- YPdHgGe2 (F222): DFT-HSE06 DOS within ~0.4 eV of EF 0.204 states/eV per atom
- TiTeH2 (Cm): HISS+SOC DOS within ~0.4 eV of EF 0.159 states/eV per atom